Calculations on Fe3Ni2 (space group Fmmm) (+0.5% biaxial strain in the (001) plane) with DFT (PBEsol) yield a calculated band gap E_g of 0.00 eV.